DFT results

NiCoMnO$_5$(OH) in Pmn2$_1$, No. 31 by DFT (r2SCAN) → net magnetic moment 0.00 μB/atom
CuVF$_4$ in P2$_1$/c, No. 14 by r2SCAN+U → density 3.82 g/cm³
Ho2CrO5 in Pnma by r2SCANh (remark: 4f levels left out) → computed least direct gap 2.25 eV
Sr$_2$LaSi in P2$_1$/c, No. 14 by DFT (r2SCAN) → volume 39.7 Å³/atom
NiPdGe (001) in P4/nmm, No. 129 by PET-MAD, on structures that it relaxed and DFT didn't (remark: on (001), next to Pd) → barrier to splitting gaseous H2 by a learned potential, which relaxed the structures 1.10 eV, transition-state energy for splitting H2 by a learned potential, which relaxed the structures 1.10 eV, energy of H2's fragments side by side by a learned potential, which relaxed the structures 0.88 eV
VMoF$_8$ in C2/m, No. 12 by HSE06+D3 → computed band gap 1.51 eV
RuOs$_2$O$_6$ in P4$_2$/mnm, No. 136, double counting: following, bands: r2scan, kelvin: 600 by r2SCAN+DMFT at 600 K → magnetic ions' share of the states at the poorer edge of the gap by DMFT, taken as 0 if there is no gap or a wide band sets it 0.00 %
Mg$_7$Mn$_5$V$_4$O$_{16}$ in P4mm, No. 99 by r2SCAN+U → density 4.67 g/cm³, energy above competing phases 52 meV/atom
HfHO (102) in P$\bar{4}$m2, No. 115 by DFT (r2SCAN) → surface energy 1.52 J/m2
TiV$_2$O$_4$ in P$\bar{3}$m1, No. 164 by DFT (r2SCAN) → bulk modulus 122 GPa
Na$_2$MgSc$_2$Te$_5$ in C2/m, No. 12 by hybrid DFT (HSE06) → computed least direct gap 1.46 eV, computed band gap with spin-orbit coupling 1.16 eV
LaThC in R$\bar{3}$m, No. 166 by r2SCAN+rVV10 → volume 26.1 Å³/atom